First-principles data

formula & system & method & remark & result \\
\hline
theta-Al2O3 & magnesium incorporated on the aluminum sublattice neighboring gallium incorporated on the aluminum sublattice, charge 0, spin 1/2, on the Al site with 4 O at a mean 1.77 Å and the Al site with 6 O at a mean 1.93 Å, about C1 symmetry & r2SCAN on HSE06 geometries & HSE06, which gave the structure, may spread the hole too far & total spin population on the Al atoms -0.02 electrons; total spin population on the Ga atoms 0.00 electrons; total spin population on the Mg atoms 0.00 electrons; total spin population on the O atoms 1.02 electrons \\
wurtzite AlN & missing nitrogen atom neighboring sulfur incorporated on the nitrogen sublattice, charge -1, spin 1/2, about C1 symmetry & DD-PBE0 on HSE06 geometries & - & total spin population on the Al atoms 0.72 electrons; total spin population on the N atoms 0.27 electrons; total spin population on the S atoms 0.01 electrons \\